{"compound": "Cu3Ag3N2", "space_group": "No. 115", "system": "uniaxial strain ∥ [110]: +0.75%", "method": "LDA", "directionally averaged hole effective mass (harmonic mean) [m_e]": 0.257}
{"compound": "TaInCl8", "space_group": "No. 3", "method": "HSE03", "calculated minimum vertical band gap [eV]": 3.610}
{"compound": "AgSbCrO4", "space_group": "No. 74", "method": "r2SCAN", "net magnetic moment μ [μ_B/atom]": 0.00}
{"compound": "NaBS2", "space_group": "No. 14", "system": "under biaxial strain of +0.75% in the (001) plane", "method": "PBEsol", "directionally averaged hole effective mass (harmonic mean) [m_e]": 0.734, "strain-induced change in total energy [meV per atom]": 0.195, "average of the two in-plane principal stresses (tension taken as positive) [GPa]": 0.298}